First-principles data

We ran LDA on a (100)-oriented surface of monoclinic Ga2O3 (18.2 Å film) (remark: doubtful: it includes the strain energy of another functional's geometry) and found that its surface energy per unit area is 0.83 J m⁻².